Simulation summary

CsIBr6 (space group C2/m) was studied in DFT (LDA) (remark: doubtful), where its hole effective mass (harmonic mean over directions) equals 0.668 m_0.
Within DFT (PBEsol), MgSnP2O8 (space group C2/m) (+1% biaxial strain in the (010) plane, other dimensions held) (remark: doubtful) is found to have a hole effective mass (harmonic mean over directions) of 1.997 m_0.